r²SCAN+SOC predicts that neutral Bᵢ in Zr₃NiAuCuAl₃ (P3) (supercell of 27 atoms) has a near-Fermi-level density of states (DOS, window half-width ≈ 0.4 eV) of 0.472 states/eV per atom.
N12 predicts that neutral V_Ca in CaCu₂P₂ (I4/mmm) (supercell of 25 atoms) has a near-Fermi-level density of states (DOS, window half-width ≈ 0.4 eV) of 0.178 states/eV per atom.
HSE06 gives As_Ti in TiSi₂ (P3₂12) (1 out of 9) a near-Fermi-level density of states (DOS, window half-width ≈ 0.4 eV) of 0.312 states/eV per atom.
HSE03 gives Li_Zn in Nb₄ZnSnC₂ (P-6m2) (1 out of 4) a near-Fermi-level density of states (DOS, window half-width ≈ 0.4 eV) of 0.414 states/eV per atom.
r²SCAN+rVV10+SOC predicts that Ta₂Nb₄As₃P₃ (Cm) has a near-Fermi-level density of states (DOS, window half-width ≈ 0.4 eV) of 0.225 states/eV per atom.
HISS predicts that neutral Hᵢ in PtSeTe (C2/m) (supercell of 36 atoms) has a near-Fermi-level density of states (DOS, window half-width ≈ 0.4 eV) of 0.202 states/eV per atom.
r²SCAN+SOC gives Pd₄PtNiGe₃ (P1) a near-Fermi-level density of states (DOS, window half-width ≈ 0.4 eV) of 0.258 states/eV per atom.
r²SCAN+SOC gives ZrNb₃Ta₂Au₄ (Amm2) a near-Fermi-level density of states (DOS, window half-width ≈ 0.4 eV) of 0.662 states/eV per atom.
PBEsol gives neutral Bᵢ in YZr₃Al₈ (R3m) (supercell of 36 atoms) a near-Fermi-level density of states (DOS, window half-width ≈ 0.4 eV) of 0.437 states/eV per atom.
LDA predicts that a neutral Hf vacancy (site 2 of 3) in Hf5NbRu6 (Immm) (24-atom cell) has a near-Fermi-level density of states (DOS, window half-width ≈ 0.4 eV) of 0.323 states/eV per atom.
HSE06 predicts that Mn5FeCo6 (Cmmm) has a near-Fermi-level density of states (DOS, window half-width ≈ 0.4 eV) of 0.604 states/eV per atom, an electron spin polarization in an energy window around EF of -63.62 % and a maximum local spin moment of 3.570 Bohr magnetons.
HSE06 predicts that La₄CoSnBi (P2₁/m) has a near-Fermi-level density of states (DOS, window half-width ≈ 0.4 eV) of 0.437 states/eV per atom.